First-principles data

r2SCAN+U+rVV10 predicts that Rb2LiTiCl6 (C2/m) has a field gradient Vzz (Rb) of 1.31 ×10²¹ V/m², a field gradient's asymmetry (Rb) of 0.09, a quadrupole coupling size (Rb) of 4.23 MHz, a highest NQR line (Rb) of 2.12 MHz, a field gradient Vzz (Li) of 0.05 ×10²¹ V/m² and a field gradient's asymmetry (Li) of 0.41. r2SCAN+rVV10 predicts that CaY3As4 (P2/c) has an energy of formation of -1.64 eV/atom. GW (G0W0@r2SCAN) gives InGeS3 (P-31m) a calculated least direct gap of 2.83 eV, a quasiparticle weight at valence top of 0.77, a quasiparticle weight at conduction bottom of 0.80, a calculated band gap with spin-orbit coupling of 2.17 eV and a calculated least direct gap with spin-orbit coupling of 2.81 eV. DFT-r2SCAN predicts that Ti2NiIr2CuGa2 (P-4m2) has an electrons per atom (filled shells, Cu 3d) of 9.7, a band centre from the Fermi level (filled shells, Cu 3d) of -3.52 eV, an electrons per atom (filled shells, Ga 4s) of 1.2, a band centre from the Fermi level (filled shells, Ga 4s) of -7.88 eV, an electrons per atom (filled shells, Ga 4p) of 2.7 and a band centre from the Fermi level (filled shells, Ga 4p) of -4.08 eV. DFT-HSE06 predicts that NaYCr2O8 (I-4m2) has a calculated least direct gap of 3.51 eV and a calculated band gap with spin-orbit coupling of 3.51 eV. DFT-r2SCAN gives Sr2Ni4Ga3Ge (P-4m2) a nearest neighbours (Ni–Ga) of 2.41 Å, a nearest neighbours (Ni–Ge) of 2.44 Å and a nearest neighbours (Sr–Ni) of 3.19 Å. r2SCAN+rVV10 predicts that KAg2Br3 (Pmmn) has an electrons per atom (filled shells, K 3p) of 6.0, a band centre from the valence band top (filled shells, K 3p) of -13.05 eV, an electrons per atom (filled shells, Ag 4d) of 9.9, a band centre from the valence band top (filled shells, Ag 4d) of -2.41 eV, an electrons per atom (filled shells, Br 4p) of 5.6 and a band centre from the valence band top (filled shells, Br 4p) of -2.61 eV. DFT-r2SCAN gives CaMg2Au2In2 (R-3m) a plasma frequency of 5.54 eV, a rms Fermi velocity of 8.74 ×10⁵ m/s, a resistivity times mean free path of 14.6 ×10⁻¹⁶ Ω m², a lowest plasma frequency of 5.10 eV, a highest plasma frequency of 5.74 eV and a resistivity times mean free path along best axis of 13.9 ×10⁻¹⁶ Ω m². DFT-r2SCAN gives ordered CaZn2Sn0.5Ge1.5 (P-4m2) a colour CIELAB (L*) of 76, a colour CIELAB (a*) of 1, a colour CIELAB (b*) of -6 and a colour CIELAB (C*) of 6. DFT-r2SCAN predicts that PbYAgF6 (P-31c) has a hole mass (in the ab plane) of 8.6 m_e and a hole mass (along c) of 7.2 m_e. DFT-r2SCAN gives SrSc(BO3)2 (R-3) an interband ε2 (0.5 eV) of 0.41, an interband ε2 (0.75 eV) of 3.3, an interband ε2 (1 eV) of 4.3, an interband ε2 (1.25 eV) of 2.9, an interband ε2 (1.5 eV) of 1.7 and an interband ε2 (2 eV) of 0.88. r2SCAN+rVV10 predicts that BaZr4S8 (R-3m) (remark: metallic, and in good metals electrons carry most of the heat) has a bulk over shear modulus of 1.59, a longitudinal sound speed of 4.67 km/s, a transverse sound speed of 2.73 km/s, a mean sound speed of 3.03 km/s, a Debye temperature of 302 K and a minimum lattice thermal conductivity of 0.63 W/(m K). r2SCAN+rVV10 gives ZrGeSe3S (Cmc2_1) a quadrupole coupling size (Ge) of 63.3 MHz, a highest NQR line (Ge) of 10.5 MHz, a field gradient Vzz (S) of 19.9 ×10²¹ V/m², a field gradient's asymmetry (S) of 0.11, a quadrupole coupling size (S) of 33.4 MHz and a highest NQR line (S) of 16.7 MHz. DFT-r2SCAN gives alpha-aluminium fluoride a mean electron mass of 0.55 m_e. DFT-r2SCAN gives Ce2RhIn8 (P4/mmm) a states at the Fermi level per eV per atom of its element (Ce 5d) of 0.47, a states at the Fermi level per eV per atom of its element (Ce 4f) of 0.91, a states at the Fermi level per eV per atom of its element (Rh 4d) of 0.35, a states at the Fermi level per eV per atom of its element (In 5s) of 0.059 and a states at the Fermi level per eV per atom of its element (In 5p) of 0.24. DFT-r2SCAN gives Ta2Rh9Zn (P4/mmm) a mean Bader charge (Ta) of 1.62 e, a mean Bader charge (Rh) of -0.41 e and a mean Bader charge (Zn) of 0.49 e.